Q: What does r²SCAN+rVV10 give for Nb1 Sn2 Te6 [#12]?
A: The formation energy per atom is -0.25 eV atom⁻¹.